Task: estimate the r2SCAN meta-GGA result for orthorhombic Pd7Se4 (P2_12_12).
Answer: bulk modulus B_0 120 GPa